We ran rev-vdW-DF2 on the reaction Rh(chd)* → Rh* + chd* on Rh(211) (chd: 1,3-cyclohexadiene) (remark: this method missed its lab check) and found that its activation barrier from the adsorbed reactant is 0.73 eV.
We ran LAK on r2SCAN geometries on an In atom (neighbours O at 2.07, 2.14, 2.16, 2.20, 2.28 and 2.60 Å; nearest metal Ga at 2.88 Å; 3.92 Å from the defect) at an O vacancy (charge +2; the missing O was bonded to 1 In, 1 Ga and 1 Zn; nearest metals Zn at 2.2 Å, Ga at 3.0 Å, Zn at 3.4 Å, In at 3.4 Å and Zn at 3.4 Å) in low-density a-InGaZnO4 (ρ = 5.24 g/cm³) (remark: such values missed their lab check, which had only other elements; a learned potential made the glass; the structure isn't a minimum in HSE06; includes a lasting rearrangement of the glass; the sign means little, as η is near 1) and found that its quadrupole coupling C_Q of ¹¹⁵In is -294 MHz and its field-gradient asymmetry η is 0.95.
When aniline adsorbed on amorphous SiO2 functionalized with 4.1 Si-CH3 groups per square nanometer (1.45 nm² cell) is calculated with transition-state theory on r2SCAN+rVV10 (remark: not checked against measurements; one patch of a glass that a learned potential made; the slab may have a lower form), the Arrhenius activation energy of molecular desorption (250 °C) is 0.72 eV, the log10 of the prefactor of molecular desorption in s⁻¹ (250 °C) is 16.9, the log10 of the rate constant of molecular desorption in s⁻¹ (150 °C) is 8.3, the log10 of the rate constant of molecular desorption in s⁻¹ (250 °C) is 10.0, the log10 of the rate constant of molecular desorption in s⁻¹ (350 °C) is 11.1 and the log10 of the rate constant of molecular desorption in s⁻¹ (450 °C) is 11.8.
When an isolated pair of neutral Sb and Te atoms (lowest electronic state found, spin-unrestricted) is calculated with scalar-relativistic r2SCAN, the expectation value of S² (0.8 Å apart) is 3.80, the expectation value of S² (0.9 Å apart) is 0.79, the expectation value of S² (1 Å apart) is 0.77, the expectation value of S² (1.1 Å apart) is 0.76, the expectation value of S² (1.2 Å apart) is 0.76 and the expectation value of S² (1.3 Å apart) is 0.76.
We ran r2SCAN on r2SCAN+rVV10 geometries on the reaction Hf-O + HBr → Hf-Br + H-O of one molecule with one Hf-O bond in HfO2 glass (at one 2.21 Å bond picked as typical, with the attacked Hf bonded to 6 O, and the leaving O to 4 Hf at angles of 92°, 97° and 121° to the bond) (remark: the same calculation in r2SCAN+rVV10 missed its lab check on reaction energies; a learned potential made the glass; other bonds change too; the search is unsure in glasses with a metal; the molecule falls apart with no barrier; includes a lasting rearrangement of the glass) and found that its reaction energy (from the free gas and the empty glass, negative if favourable) is 1.97 eV.
We ran optB88-vdW//r2SCAN+rVV10 on the reaction Si-H* + MoOCl4 → Si-(MoOCl4·H)* on hydrogen-terminated 4H-SiC(0001) surface with one H bonded to each topmost Si (0.98 nm² cell) (remark: r2SCAN+rVV10 missed its lab check on barriers; on the hexagonally stacked one of this polytype's two terraces) and found that its transition-state energy (relative to the separated reactants) is 1.06 eV.
We ran r²SCAN on Fe_i at the core of the undissociated screw dislocation in Si in No. 227 (Burgers vector 1/2⟨110⟩, line along ⟨110⟩, core structure: glide set, reconstructed with a double period, one defect per 15.4 Å of line) (remark: not checked against measurements) and found that its transition level above the bulk valence band (+1/0, in the bulk) is 0.15 eV.
We ran r2SCAN ΔSCF on r2SCAN+rVV10 geometries on a surface Ti atom (bonded to 5 N, and to C of the adsorbate; level with the adsorbate-free surface's top heavy atom) beside intact adsorbed 1,3-dimethylimidazol-2-ylidene on clean TiN(100) surface (coverage 0.86 per nm²) (remark: its lab check passed, but had no case like this) and found that its initial-state part of the Ti 2p3/2 shift (relative to the substrate's own line) is 0.26 eV.